Formula; Space group; Method; Result
As2In3Sb; Cmc2_1; DFT (PBEsol); "density 5.639 g/cm³; mean distance to the nearest neighbour 2.669 Å; lattice constant a 13.19 Å; lattice constant b 7.612 Å; lattice constant c 7.228 Å; mean distance from Sb to its 4 nearest neighbours 2.814 Å"
Ba6SiGeO10; I-42m; DFT (PBEsol); "density 5.928 g/cm³; mean distance to the nearest neighbour 2.143 Å; lattice constant a 7.289 Å; lattice constant c 11.44 Å; mean distance from Si to its 4 nearest neighbours 1.656 Å; mean distance from Ge to its 4 nearest neighbours 1.764 Å"
Zn3Hg3S4Se2; P1; DFT (PBEsol); "density 6.489 g/cm³; mean distance to the nearest neighbour 2.395 Å; lattice constant a 6.955 Å; lattice constant b 6.968 Å; lattice constant c 7.007 Å; mean distance from Hg to its 4 nearest neighbours 2.567 Å"
Cu2Ga2Se3S; I4/mmm; DFT (PBEsol); "density 6.431 g/cm³; mean distance to the nearest neighbour 2.549 Å; lattice constant a 5.177 Å; lattice constant c 10.32 Å; mean distance from Se to its 6 nearest neighbours 2.596 Å; mean distance from S to its 6 nearest neighbours 2.557 Å"
KBiO3; R-3c; DFT (PBE); "density 6.393 g/cm³; mean distance to the nearest neighbour 2.261 Å; lattice constant a 6.049 Å; lattice constant c 14.56 Å; mean distance from K to its 3 nearest neighbours 2.704 Å"
ordered Zn0.5Cd0.5Te; Pm; DFT (PBEsol); "density 5.806 g/cm³; mean distance to the nearest neighbour 2.684 Å; mean distance from Zn to its 4 nearest neighbours 2.648 Å; mean distance from Cd to its 4 nearest neighbours 2.795 Å"
MoW3Se2Te6; Pmm2; rev-vdW-DF2; "density 8.951 g/cm³; mean distance to the nearest neighbour 2.670 Å; lattice constant a 3.480 Å; lattice constant b 13.91 Å; lattice constant c 6.020 Å; mean distance from Mo to its 6 nearest neighbours 2.630 Å"
CoSnO3 (cobalt metastannate); R-3; DFT (PBEsol); "density 6.691 g/cm³; mean distance to the nearest neighbour 2.040 Å; lattice constant a 5.252 Å; lattice constant c 14.06 Å; mean distance from Sn to its 6 nearest neighbours 2.092 Å"